DFT results

DD-RSH-CAM gives an Ag antisite on the Sn site (Ag_Sn) in AgSnO5P in C2/c a transition level ε(+/0) measured from the VBM of 0.20 eV, a transition level ε(+/0) measured down from the CBM of 4.90 eV, a transition level ε(0/-) measured from the VBM of 1.05 eV, a transition level ε(0/-) measured down from the CBM of 4.04 eV, a transition level ε(-/2-) measured from the VBM of 2.22 eV and a transition level ε(-/2-) measured down from the CBM of 2.88 eV.
DD-RSH-CAM gives Zn vacancy in MgZnSn2As4 in I-4 a transition level ε(0/2-) measured from the VBM of 0.48 eV and a transition level ε(0/2-) measured down from the CBM of 0.63 eV.
HSE06 gives a Te vacancy (V_Te) in zinc-blende CdTe (remark: shallow levels aren't counted) a highest stable charge state of 2 e and a minimum stable defect charge q of 0 e.
r2SCAN+rVV10 predicts that the (110) surface of Al4SbAs3 in P-43m (ending in Al2SbAs over Al2As2, from the bulk band edges) has an IP of 5.46 eV.
r2SCAN+rVV10 with HSE06 band edges predicts that Sb-site C (C_Sb) in ordered LiBaSb0.5As0.5 in P-6m2 (in the growth that favours it most) has a formation energy with the Fermi level at midgap of 2.75 eV.
PBE0 predicts that an O vacancy complexed with Si-site Al (V_O–Al_Si) in zircon-type HfSiO4 has an Eb for Al_Si⁰ + V_O²⁺ → (Al_Si–V_O)²⁺ (positive if bound) of 1.09 eV, an Eb for Al_Si⁻ + V_O²⁺ → (Al_Si–V_O)⁺ (positive if bound) of 1.19 eV, an Eb for Al_Si⁻ + V_O⁺ → (Al_Si–V_O)⁰ (positive if bound) of 0.89 eV, an Eb for Al_Si⁻ + V_O⁰ → (Al_Si–V_O)⁻ (positive if bound) of -0.23 eV, an Eb for Al_Si⁻ + V_O⁻ → (Al_Si–V_O)²⁻ (positive if bound) of -0.70 eV and an Eb for Al_Si⁻ + V_O²⁻ → (Al_Si–V_O)³⁻ (positive if bound) of -1.37 eV.
r²SCAN predicts that the (10-11) surface of ScTa4C5 in R-3m (ending in C over Ta, C, Sc and Ta and, on the other side, ending in C over Ta, C, C, Ta and Ta) has an averaged surface energy E_surf of 3.38 J m⁻² and an azimuthally averaged mean surface stress (tensile > 0) of 0.5 N/m.
DD-RSH-CAM gives N-site C (C_N) in Ca2Ba3Si2N6 in C2/c (site 8f at 0.21 0.09 0.45) a transition level ε(+/0) measured from the VBM of 0.21 eV, a transition level ε(+/0) measured down from the CBM of 2.90 eV, a transition level ε(0/-) measured from the VBM of 1.64 eV and a transition level ε(0/-) measured down from the CBM of 1.47 eV.
r2SCAN+U predicts that a randomly mixed alloy of Ni0.333Ca0.667Nb2O6 in Pbcn has an E_form of -3.02 eV per atom.
r2SCAN with HSE06 band edges gives Ca vacancy in CaZnO2 in Pna21 a 0–0 transition energy for electron capture starting from charge state -1 of 2.09 eV, a reorganization energy for electron capture by the q = -1 defect of 0.83 eV, a ⟨ħω⟩ (e⁻ capture, initial q = -1) of 53 meV, a lower-bound Huang-Rhys factor for capture of an electron by the defect with charge -1 of 15.7, a classical electron capture barrier ΔEb (initial charge -1) of 0.47 eV and an emission maximum assuming radiative electron capture by a center of charge -1 of 1.26 eV.
r2SCAN+rVV10 predicts that a neutral Au vacancy (V_Au) in AuLaSb in P63/mmc (Au-rich) has a ΔEf of 0.82 eV.
HSE06 gives O-site F (F_O) in Ca2B6O11 in P21/c (site 4e at 0.07 0.2 0.15) a transition level ε(+/-) measured from the VBM of 5.35 eV and a transition level ε(+/-) measured down from the CBM of 2.17 eV.
HSE06 gives a (001)-oriented NiAg2Sr2O2Se2 surface in I4/mmm (terminated by a half layer of Ag, with Se beneath, from the bulk band edges) an electron affinity of 4.26 eV.
r2SCAN+rVV10 gives the (101) surface of Ag2GaAlTe4 in I-4 (ending in Ag over Te, Ag, Te and Ga and, on the other side, ending in Te over Al) an averaged surface energy E_surf of 0.46 J m⁻² and an azimuthally averaged mean surface stress (tensile > 0) of 0.1 N/m.
r²SCAN gives a neutral Si vacancy (V_Si) in ordered NiGe0.75Si0.25 in P21/m (Si-rich) a ΔEf of 1.91 eV.
HSE06 gives Sb vacancy in BaSb2O6 in P-31m a transition level ε(0/-) measured from the VBM of 2.65 eV, a transition level ε(0/-) measured down from the CBM of 2.18 eV, a transition level ε(-/3-) measured from the VBM of 3.60 eV, a transition level ε(-/3-) measured down from the CBM of 1.23 eV, a transition level ε(3-/4-) measured from the VBM of 4.55 eV and a transition level ε(3-/4-) measured down from the CBM of 0.28 eV.
r2SCAN with HSE06 band edges gives interstitial La in hexagonal La2O3 in P-3m1 (in the growth that favours it most) (remark: further charges may be stable) an E_f(q = +4, EF = E_VBM) of -7.86 eV, an E_f(q = +3, EF = E_VBM) of -7.34 eV and an E_f(q = +2, EF = E_VBM) of -3.38 eV.
HSE06 gives Er on Na's site in Cs2NaErCl6 in Fm-3m (remark: 4f levels left out) a transition level ε(2+/+) measured from the VBM of 5.05 eV, a transition level ε(2+/+) measured down from the CBM of 1.66 eV, a transition level ε(+/0) measured from the VBM of 5.92 eV, a transition level ε(+/0) measured down from the CBM of 0.80 eV, a transition level ε(0/-) measured from the VBM of 6.45 eV and a transition level ε(0/-) measured down from the CBM of 0.26 eV.
r²SCAN gives a (010)-oriented UNaP3O11 surface in P21/c (NaO-terminated, with 2 O beneath, from the bulk band edges) an IP of 7.56 eV.
r²SCAN predicts that the (100) surface of SrMg4Ge2 in P42/mnm (ending in half a plane of Sr over Mg) has a tensile surface stress τ averaged over in-plane directions of 0.3 N/m.
HSE06 predicts that a (100)-oriented Ti6Sr2O13 surface in C2/m (terminated by a half layer of O, with Sr beneath, from the bulk band edges) has an IP of 3.62 eV.
HSE06 gives a (100)-oriented half-Heusler NiScSb surface (Ni-terminated, with ScSb beneath, from the bulk band edges) an IP of 3.68 eV.
r²SCAN predicts that a (210)-oriented FeB-type ZrGe surface (Ge-terminated, with Zr beneath) has an outward shift δz of outer Ge atoms with respect to mid-slab of 0.11 Å.
r2SCAN with HSE06 band edges gives an Ag vacancy (V_Ag) in CuAg2PS4 in I-4 (site 2c at 0 0.5 0.25, in the growth that favours it most) a formation energy with the Fermi level at midgap of -0.44 eV.